Simulation summary

Formula; Space group; Method; Volume [Å³/atom]
Bi2TaNbO8; C2; r2SCAN; 13.2